Within BEEF-vdW, Na5Li3S4 [Pm, monoclinic] (remark: doubtful: the cell and its end members may not have kept one structure) is found to have an energy of mixing from Li2S and Na2S in the Pnma structure of 3.832 meV/atom.